[r2SCAN] ScAgSe2 (10-11) surface [P-3m1], outermost layer a half-occupied layer of Ag, subsurface Se, from the bulk band edges: ionization potential = 5.48 eV
[r2SCAN] ordered zinc-blende Si0.5Ge0.5, Fe hopping between interstitial positions, net charge 0, unpaired electrons: 2 (remark: The search reached its limit of time before it had tried every likely hop, so a lower path is likelier than usual): migration barrier (in all three dimensions) = 0.81 eV
[r2SCAN with HSE06 band edges] BiBa2O4 [P1], C replacing O (CO), Wyck. 1a, frac. coords. 0.17 0.15 0.84, most defect-favoring growth limit (remark: further charges may be stable): formation energy with Fermi level at valence band top (charge 0) = 6.49 eV
[HSE06] In3Ru (111) surface [P42/mnm], outermost layer In, subsurface 2 In, from the bulk band edges: ionization potential = 4.39 eV
[HSE06] HfO2 [Pca21], Al replacing Hf complexed with Sr replacing Hf (AlHf–SrHf) (remark: the host may rearrange around Al_Hf–Sr_Hf(+3)): metastable transition level above valence band (+3/+2) = 0.44 eV, metastable transition level below conduction band (+3/+2) = 5.64 eV
[HSE06] stannite SnCdAg2S4, S vacancy (VS): transition level above valence band (+2/0) = 0.34 eV, transition level below conduction band (+2/0) = 0.97 eV
[r2SCAN with HSE06 band edges] RuAsTe [P21/c], I replacing Te (ITe), Δμ at the growth limit of lowest defect ΔH_f (remark: further charges may be stable): formation energy with Fermi level at valence band top (charge +1) = 0.46 eV, formation energy with Fermi level at valence band top (charge 0) = 2.08 eV
[HSE06] bixbyite Y2O3, N replacing O complexed with an Y vacancy (NO–VY) (remark: N_O–v_Y(-4) may not be converged): binding energy (positive if they attract) (Fermi level at the conduction band's bottom) = -1.55 eV
[r2SCAN with HSE06 band edges] Zr3SiO8 [I-42m], interstitial Si (remark: further charges may be stable): zero phonon line (hole capture at charge 0) = 4.21 eV, relaxation energy (hole capture at charge 0) = 1.74 eV, emission peak if radiative (hole capture at charge 0) = 2.47 eV, emission width at 300 K (hole capture at charge 0) = 0.81 eV
[HSE06] BaAgBi0.233P0.767 [P63/mmc], random alloy: calculated least direct gap = 0.84 eV
[HSE06] zinc-blende GaP, He hopping between interstitial positions, net charge 0: migration barrier (in all three dimensions) = 0.75 eV
[HSE06] MoS2 [P63/mmc], Br migration by the interstitial mechanism, bulk 2H, charge +1 (remark: The test that the top is a first-order saddle didn't settle): migration barrier (within the (0 0 1) plane) = 0.25 eV
[r2SCAN] Sr7In3O2 [Cmmm], (010) surface, ending in Sr over In and, on the other side, ending in Sr2O over SrIn: mean surface energy = 0.55 J/m², mean tensile surface stress averaged over directions = 1.1 N/m
[r2SCAN with HSE06 band edges] Ba4Sb6O19 [I23], O vacancy, site 2a at 0 0 0, in the growth that favours it most (remark: further charges may be stable): formation energy with Fermi level at valence band top (charge +2) = -3.15 eV
[r2SCAN] 4H-SiC [P63mc], Be replacing Si complexed with Ga replacing Si (BeSi–GaSi): binding energy (positive if they attract) (Be_Si(0) + Ga_Si(0) → Be_Si–Ga_Si(0)) = 0.25 eV, binding energy (positive if they attract) (Be_Si(0) + Ga_Si(-1) → Be_Si–Ga_Si(-1)) = 0.19 eV, binding energy (positive if they attract) (Be_Si(-1) + Ga_Si(-1) → Be_Si–Ga_Si(-2)) = -0.36 eV, binding energy (positive if they attract) (Be_Si(-2) + Ga_Si(-1) → Be_Si–Ga_Si(-3)) = -0.97 eV
[r2SCAN] TiCaO3 (001) surface [Cmcm], outermost layer Ca2O2, subsurface O, from the bulk band edges: electron affinity = 1.69 eV
[r2SCAN] t-ZrO2 (001) surface, outermost layer O, subsurface Zr: filled surface states above valence top = 0.58 eV, tensile surface stress averaged over directions = 2.0 N/m
[r2SCAN with HSE06 band edges] Al5As3S3 [Pmm2], As on Al's site, site 1a at 0 0 0 (remark: further charges may be stable): unpaired electrons (charge +2) = 0.00, unpaired electrons (charge +1) = 1, unpaired electrons (charge 0) = 0.00
[HSE06] Ba(BF4)(PF6) [P-62m], (11-20) surface, ending in 2 F over BF2 and 2 F, from the bulk band edges: electron affinity = 2.46 eV
[HSE06] Ag3AsS4 [Pmn21], Ag vacancy (VAg), Wyckoff position 4b at (0.23, 0.31, 0.46): transition level above valence band (0/-1) = 0.12 eV, transition level below conduction band (0/-1) = 1.44 eV
[r2SCAN with HSE06 band edges] SrMgF4 [Cmc21], interstitial H, in the growth that favours it most: formation energy with Fermi level at valence band top (charge +1) = -3.50 eV, formation energy with Fermi level at valence band top (charge 0) = 3.27 eV, formation energy with Fermi level at valence band top (charge -1) = 9.09 eV
[r2SCAN+rVV10] HfS3 (001) surface [P21/m], outermost layer 2 S, subsurface Hf: surface energy = 0.17 J/m²
[r2SCAN+rVV10] Cd0.75Zn0.25Se [P63mc], disordered solid solution: volume = 26.8 Å³ per atom
[r2SCAN with HSE06 band edges] Zn2Te3O8 [C2/c], interstitial Te, in the growth that favours it most (remark: further charges may be stable): formation energy with Fermi level at valence band top (charge -2) = 9.68 eV